First-principles data

Crystal	Space group	Functional	Result
PdRh2Zr3	#123	r2SCAN	Fermi-level density of states 0.91 per eV per atom
RuNiLa2B2N2	#115	r2SCAN	absorptive part of the interband relative permittivity at 3 eV 9.8; absorptive part of the interband relative permittivity at 5 eV 5.6
IrRhFe	#156	r2SCAN	logarithmic volume derivative of the magnetic moment 1.12; inverse volume compressibility 252 GPa
PtRhRuTa	#47	r2SCAN	C_abs/V of a small sphere in water (400–700 nm) 6.7 μm²/μm³; C_abs/V of a small sphere in water (700–1350 nm) 3.3 μm²/μm³
C18H32CdN6O6S2	#2	r²SCAN+rVV10	N 2p orbital occupancy per atom 4.0; occupied N 2p band centre relative to the VBM -4.58 eV; H 1s orbital occupancy per atom 0.6; occupied H 1s band centre relative to the VBM -5.61 eV; Cd 4d orbital occupancy per atom 10; occupied Cd 4d band centre relative to the VBM -6.10 eV
VS2 (vanadium disulfide)	#187	HSE06	theoretical band gap 0.93 eV
IrAc2Br	#166	r²SCAN+rVV10	optical reflectivity R at 450 nm 30 %; optical reflectivity R at 550 nm 30 %; optical reflectivity R at 633 nm 27 %; optical reflectivity R at 650 nm 28 %
K2RbCsSb2O5	#8	r2SCAN	volume per atom 23.7 A^3/atom